First-principles data

O vacancy with added N near the amorphous Al2O3/amorphous InGaZnO4 interface, 0.7 Å into the amorphous InGaZnO4 from interface 2
functional: HISS
remark: one site in one model; a metastable level in HSE06; the glass itself may hold the carrier; the passivant doesn't stay bonded at the defect; includes a wider rearrangement of the stack; an unsure charge correction; the same calculation in HSE06 missed its lab check
E_t − E_v (+4/+3), a-InGaZnO4: 2.86 eV

V_O + N near the interface of a-SiO2 on a-InGaZnO4 (model 2), 2.3 Å into the amorphous InGaZnO4 from interface 1
functional: HSE06 hybrid DFT
remark: one site in one model; a metastable level; the glass itself may hold the carrier; the defect moves or rebonds away from this site; a nearby site is lower; a lower state of another sort isn't counted; includes a wider rearrangement of the stack; an unsure charge correction; this method missed its lab check
E_t − E_v (+5/+4), a-InGaZnO4: 2.41 eV

C on O's site near the interface of amorphous HfO2 on amorphous InGaZnO4, 6.7 Å into the amorphous InGaZnO4 from interface 1
functional: r2SCAN meta-GGA
remark: one site in one model; one charge is only metastable; the glass itself may hold the carrier; includes a wider rearrangement of the stack; an unsure charge correction; the same calculation in HSE06 missed its lab check
E_t − E_v (+6/+2), a-InGaZnO4: 2.11 eV